| Formula | Symmetry | Case | Theory | Remark | ²⁹Si isotropic hf coupling (Axx + Ayy + Azz)/3 [MHz] | Silicon-29 dipolar hyperfine coupling constant (A∥ − A_iso)/2 [MHz] |
|---|---|---|---|---|---|---|
| quartz (SiO₂) | No. 154 | gallium-germanium pair (Ga(Si)–Ge(Si)), charge 0, spin 1/2, about C1 symmetry, nucleus: Si with 4 O at 1.60 to 1.62 Å, 3.62 Å from the atom with the most spin | DD-PBE0 on HSE06 geometries | HSE06, which gave the structure, may spread the hole too far; the isotropic part lacks core polarization | 1.05 | -0.32 |
| 4H-SiC | No. 186 | sulfur-vacancy pair (S(C)–V(Si)), 4H polytype, charge 0, spin 1, on the hexagonal site of C and the hexagonal site of Si, about Cs symmetry, nucleus: Si with 4 C at 1.83 to 1.91 Å, 1.83 Å from the atom with the most spin, mean of 2 alike, the higher in isotropic coupling's size of 2 such | r²SCAN on HSE06 geometries | the isotropic part lacks core polarization | 13.0 | -0.45 |